Calculated properties

indium gallium arsenide (In$_{3}$Ga$_{2}$As$_{5}$) (space group R3m, rhombohedral) (+1.6% (11$\bar{2}$0) biaxial strain) was studied in hybrid DFT (HSE06), where its computed smallest direct gap equals 0.162 eV.

Within DFT-LDA, gallium aluminum arsenide (GaAl$_{4}$As$_{5}$) (space group R3m, rhombohedral) is found to have a formation energy of -0.47 eV/atom.

Within DFT (PBEsol), PbSi$_{3}$C$_{2}$Ge$_{2}$ (space group Pm, monoclinic) (at 20 GPa) is found to have a density of states within about 0.2 eV of the Fermi level of 0.245 states/eV per atom.

Within PBE0@PBE, thallium bismuth iodide (TlBiI$_{4}$) (space group Cmmm, orthorhombic) is found to have a computed band gap of 2.10 eV.